First-principles data

## B2 OsTi (Pm-3m), at the r2SCAN equilibrium geometry
r2SCAN results
product ρλ of resistivity and mean free path (constant mean free path): 21.9 ×10⁻¹⁶ Ω m²

## OH-terminated α-cristobalite SiO<sub>2</sub>(101) bearing 4.9 single Si–OH groups per square nanometer, O atom (in C4H11O2Si; bonded to C and Si; accepting an H bond from O) of the adsorbed product of the step O-Si(nPr)(OMe)2* + H2O → O-Si(nPr)(OH)(OMe)* + MeOH (earlier: Si(nPr)(OMe)3 binds at O-H and loses OMe as MeOH), adsorbed at a surface density of 0.61 × 10¹⁴ per cm²
HSE06 ΔSCF on r2SCAN+rVV10 geometries results
remark: not checked against measurements; the product may have lower forms
core-level O 1s binding-energy shift (relative to O bonded to C and Si in gaseous Si(nPr)(OMe)3): 0.27 eV